Crystal	Case	Theory	Remark	Result
Mo(110) slab with a p(2×1) array of O adatoms in threefold-coordinated hollows (½ monolayer)	O atom (in C5MoO5; bonded to C; 3.6 Å above the adsorbate-free surface's top heavy atom; one of 2 alike) of reacted Mo(CO)6 (split into C5MoO5 (on Mo and O) and CO (on Mo)), 0.89 nm⁻² coverage	PBEsol ΔSCF on r2SCAN+rVV10 geometries	its lab check passed, but had no case like this; other products may be lower	O 1s binding energy (referenced to the Fermi level, calibrated to one measured line) 532.72 eV
bare, unpassivated (-111) surface of the monoclinic polymorph of HfO2	O atom (bonded to Mo) of intact adsorbed MoO2Cl2, 0.76 nm⁻² coverage	HSE06 ΔSCF on r2SCAN+rVV10 geometries	its lab check passed, but had no case like this	O 1s core ionization energy (relative to the vacuum level of the surface with no adsorbate, calibrated using one experimental peak) 536.29 eV; O 1s CLS relative to the substrate component 0.81 eV